Q: What does GGA-PBEsol give for a neutral Sc interstitial in Sc5CSe4 (I4/m) (30-atom cell, from the pure elements)?
A: The E_f is 3.34 eV.

Task: estimate the GGA-PBEsol result for Ta2Nb3 (No. 69).
Answer: volume 17.6 Å3/atom

Q: What does BEEF-vdW give for TaNb3Co8Ga4 (No. 221)?
A: The magnetic moment per atom is 0.50 μB per atom.

Q: What does HSE give for a (100) film of Sr2IrO3 (about 7 Å thick (on the ordered crystal's own axes), with Co for the outermost Ir) (remark: doubtful)?
A: The work function Φ is 2.73 eV.

Q: What does SCAN give for a neutral Cu-on-Ag antisite in AgCuAl3 (I4mm) (45-atom cell, from the pure elements) (remark: doubtful: it includes the strain energy of another functional's geometry)?
A: The E_f is -0.10 eV.

Q: What does WC give for the (010) surface of Sc5HfZn6 (Cmmm) (20.9 Å film)?
A: The work function Φ is 2.97 eV.

Task: estimate the r²SCAN result for a substitutional vanadium impurity at the molybdenum site in Mo3Zn (No. 223) (site fraction 1/24).
Answer: density of states N(E) averaged over approximately E_F ± 0.4 eV 0.711 states/eV per atom

Q: What does r2SCAN+D3(BJ) give for a 2D form of TaPt2SSe5 (No. 8) (2 ML) (remark: doubtful)?
A: The work function Φ is 4.47 eV.

Q: What does r²SCAN give for RbGaBiH (No. 156)?
A: The lattice parameter a is 4.514 Å and the c is 6.309 Å.

Task: estimate the MACE-MPA-0 (machine-learned potential) result for ScPt3Ga3 (No. 148) (remark: without LO-TO splitting).
Answer: highest-frequency Γ mode without LO–TO splitting 217 1/cm

Q: What does HISS give for the (11-20) facet of strontium monouranate (No. 166) (3.9 Å thin film)?
A: The E_vac − E_VBM is 6.24 eV.

Task: estimate the r²SCAN result for a Vac_{Mg}[0] center (next to 3 Ga, 3 In and 8 Mg) in Mg7In2Ga (No. 156) (40-atom simulation cell).
Answer: average outward relaxation of the first-neighbor shell around the defect -0.078 Å and max. displacement of host atoms 0.279 Å

Task: estimate the PET-MAD-S 1.6 (machine-learned potential) result for a Ta_{V}[0] center in Ta2VRu5 (No. 55) (relative to the pure elements, supercell of 32 atoms).
Answer: E_f -0.18 eV

Q: What does r²SCAN give for a P_{B} center in AlB2-type niobium diboride (No. 191) (site fraction 1/16)?
A: The density of states N(E) averaged over approximately E_F ± 0.4 eV is 0.372 states/eV per atom.

Task: estimate the optB88-vdW result for Mg3CuAl3Ge2 (No. 189).
Answer: calculated VBM–CBM gap 0.00 eV

Task: estimate the PET-OMat-S (machine-learned potential) result for the (100) facet of Sr2Ag2In (No. 15) (10.3 Å thin film).
Answer: surface energy per unit area 0.48 J/m^2

Q: What does HSE give for BaRhPdBi2 (P21/m) (remark: doubtful: it includes the strain energy of another functional's geometry)?
A: The formation energy from the elements is -0.71 eV per atom.

Task: estimate the GGA-PBEsol result for a Vac_{As}[0] center (site 2 of 2) in Ga6P3As2Sb (No. 6) (relative to the pure elements, supercell of 24 atoms).
Answer: E_f 2.85 eV

Task: estimate the r²SCAN result for a substitutional vanadium impurity at the niobium site (next to 2 Mo, 4 Nb and 8 Ti) in Ti5Nb5Mo2 (No. 12) (with 20% vanadium).
Answer: density of states N(E) averaged over approximately E_F ± 0.4 eV 1.343 states/eV per atom

Task: estimate the DFT-LDA result for CdHgZn2Te4 (No. 6).
Answer: formation energy from the elements -0.30 eV per atom

Q: What does r²SCAN give for the (010) surface of Mg2Pt3Al (Cmmm) (12.3 Å film)?
A: The surface energy per unit area is 1.72 J/m^2.

Q: What does GFN1-xTB (tight binding) give for Sn5CGe4 (I-4)?
A: The volume is 24.1 Å3/atom.

Q: What does DFT-LDA give for a Pb_{Se} center (site 1 of 2) in ε-indium(II) selenide (site fraction 1/16)?
A: The calculated energy gap between occupied and unoccupied states is 0.000 eV.

Task: estimate the GGA-PBEsol result for Ga7Al3 (No. 12) (remark: without LO-TO splitting).
Answer: highest-frequency Γ mode without LO–TO splitting 225 1/cm